Computed values

Crystal; Space group; Theory; Result
Hf4TiPd; P4/mmm; r²SCAN; "states at the Fermi level per eV per atom of its element (Hf 5d) 0.89; states at the Fermi level per eV per atom of its element (Ti 3d) 1.35; states at the Fermi level per eV per atom of its element (Pd 4d) 0.36"
LaScNi2As2; No. 164; r²SCAN; "states at the Fermi level per eV per atom of its element (La 5d) 0.57; states at the Fermi level per eV per atom of its element (La 4f) 0.035; states at the Fermi level per eV per atom of its element (Sc 3d) 0.33; states at the Fermi level per eV per atom of its element (Ni 3d) 0.20; states at the Fermi level per eV per atom of its element (As 4s) 0.002; states at the Fermi level per eV per atom of its element (As 4p) 0.083"
Ca6Bi3O; Cmc21; r2SCAN+rVV10; "states at the Fermi level per eV per atom of its element (Ca 3d) 0.30; states at the Fermi level per eV per atom of its element (Bi 6s) 0.022; states at the Fermi level per eV per atom of its element (Bi 6p) 0.071; states at the Fermi level per eV per atom of its element (O 2p) 0.022"
Hf2V4Ga3C3; No. 15; r²SCAN; "states at the Fermi level per eV per atom of its element (Hf 5d) 0.36; states at the Fermi level per eV per atom of its element (V 3d) 1.00; states at the Fermi level per eV per atom of its element (Ga 4s) 0.024; states at the Fermi level per eV per atom of its element (Ga 4p) 0.11; states at the Fermi level per eV per atom of its element (C 2p) 0.063"
La2PdIn8; No. 123; r²SCAN; "states at the Fermi level per eV per atom of its element (La 5d) 0.55; states at the Fermi level per eV per atom of its element (La 4f) 0.14; states at the Fermi level per eV per atom of its element (Pd 4d) 0.21; states at the Fermi level per eV per atom of its element (In 5s) 0.080; states at the Fermi level per eV per atom of its element (In 5p) 0.29"
Y3AsSe2; No. 71; r²SCAN; "states at the Fermi level per eV per atom of its element (Y 4d) 0.67; states at the Fermi level per eV per atom of its element (As 4s) 0.004; states at the Fermi level per eV per atom of its element (As 4p) 0.075; states at the Fermi level per eV per atom of its element (Se 4p) 0.071"
Ti7NbN8; No. 225; r²SCAN; "states at the Fermi level per eV per atom of its element (Ti 3d) 0.67; states at the Fermi level per eV per atom of its element (Nb 4d) 0.62; states at the Fermi level per eV per atom of its element (N 2p) 0.11"
La3IrIn5; No. 189; r²SCAN; "states at the Fermi level per eV per atom of its element (La 5d) 0.53; states at the Fermi level per eV per atom of its element (La 4f) 0.057; states at the Fermi level per eV per atom of its element (Ir 5d) 0.35; states at the Fermi level per eV per atom of its element (In 5s) 0.030; states at the Fermi level per eV per atom of its element (In 5p) 0.33"
filled skutterudite UPt4Ge12; -; r²SCAN; "states at the Fermi level per eV per atom of its element (U 6d) 0.37; states at the Fermi level per eV per atom of its element (U 5f) 1.06; states at the Fermi level per eV per atom of its element (Pt 5d) 0.14; states at the Fermi level per eV per atom of its element (Ge 4s) 0.038; states at the Fermi level per eV per atom of its element (Ge 4p) 0.49"
Y3Ag3Zn2; P-62m; r²SCAN; "states at the Fermi level per eV per atom of its element (Y 4d) 1.66; states at the Fermi level per eV per atom of its element (Ag 4d) 0.052; states at the Fermi level per eV per atom of its element (Zn 3d) 0.020"
gamma-TiAl; P4/mmm; r²SCAN; "states at the Fermi level per eV per atom of its element (Ti 3d) 1.22; states at the Fermi level per eV per atom of its element (Al 3p) 0.19"
NiIrO4; No. 65; r2SCAN+U; "states at the Fermi level per eV per atom of its element (Ni 3d) 0.059; states at the Fermi level per eV per atom of its element (Ir 5d) 0.58; states at the Fermi level per eV per atom of its element (O 2p) 0.21"
WPd6Cu; No. 123; r²SCAN; "states at the Fermi level per eV per atom of its element (W 5d) 0.62; states at the Fermi level per eV per atom of its element (Pd 4d) 0.32; states at the Fermi level per eV per atom of its element (Cu 3d) 0.28"
La3MgAg4; No. 123; r²SCAN; "states at the Fermi level per eV per atom of its element (La 5d) 1.35; states at the Fermi level per eV per atom of its element (La 4f) 0.14; states at the Fermi level per eV per atom of its element (Ag 4d) 0.070"
CrSiO2; No. 13; r2SCAN+U; "states at the Fermi level per eV per atom of its element (Cr 3d) 0.15; states at the Fermi level per eV per atom of its element (Si 3p) 0.24; states at the Fermi level per eV per atom of its element (O 2p) 0.024"
La6Mg23Te; Fm-3m; r²SCAN; "states at the Fermi level per eV per atom of its element (La 5d) 1.45; states at the Fermi level per eV per atom of its element (La 4f) 0.10; states at the Fermi level per eV per atom of its element (Te 5s) 0.008; states at the Fermi level per eV per atom of its element (Te 5p) 0.035"
Zr3CoIr2ZnAl2; Amm2; r²SCAN; "states at the Fermi level per eV per atom of its element (Zr 4d) 0.72; states at the Fermi level per eV per atom of its element (Co 3d) 0.61; states at the Fermi level per eV per atom of its element (Ir 5d) 0.36; states at the Fermi level per eV per atom of its element (Zn 3d) 0.012; states at the Fermi level per eV per atom of its element (Al 3p) 0.41"
MgZn10Ga2; No. 69; r²SCAN; "states at the Fermi level per eV per atom of its element (Zn 3d) 0.008; states at the Fermi level per eV per atom of its element (Ga 4s) 0.099; states at the Fermi level per eV per atom of its element (Ga 4p) 0.24"
SrRh2SnP; No. 129; r²SCAN; "states at the Fermi level per eV per atom of its element (Sr 4d) 0.44; states at the Fermi level per eV per atom of its element (Rh 4d) 0.74; states at the Fermi level per eV per atom of its element (Sn 5s) 0.036; states at the Fermi level per eV per atom of its element (Sn 5p) 0.46; states at the Fermi level per eV per atom of its element (P 3p) 0.44"
V5Ru4Ir; No. 123; r²SCAN; "states at the Fermi level per eV per atom of its element (V 3d) 1.15; states at the Fermi level per eV per atom of its element (Ru 4d) 0.51; states at the Fermi level per eV per atom of its element (Ir 5d) 0.51"
Tl2InUTe4; No. 10; r2SCAN+rVV10; "states at the Fermi level per eV per atom of its element (Tl 6s) 0.017; states at the Fermi level per eV per atom of its element (Tl 6p) 0.10; states at the Fermi level per eV per atom of its element (In 5s) 0.41; states at the Fermi level per eV per atom of its element (In 5p) 0.018; states at the Fermi level per eV per atom of its element (U 6d) 0.37; states at the Fermi level per eV per atom of its element (U 5f) 0.66"
LaSiAs3; No. 61; r²SCAN; "states at the Fermi level per eV per atom of its element (La 5d) 0.098; states at the Fermi level per eV per atom of its element (La 4f) 0.067; states at the Fermi level per eV per atom of its element (Si 3p) 0.020; states at the Fermi level per eV per atom of its element (As 4s) 0.011; states at the Fermi level per eV per atom of its element (As 4p) 0.34"
CaY4Se5; I4/m; r²SCAN; "states at the Fermi level per eV per atom of its element (Ca 3d) 0.30; states at the Fermi level per eV per atom of its element (Y 4d) 0.84; states at the Fermi level per eV per atom of its element (Se 4p) 0.072"
La2ScNi9; No. 166; r²SCAN; "states at the Fermi level per eV per atom of its element (La 5d) 0.32; states at the Fermi level per eV per atom of its element (La 4f) 0.052; states at the Fermi level per eV per atom of its element (Sc 3d) 0.44; states at the Fermi level per eV per atom of its element (Ni 3d) 0.61"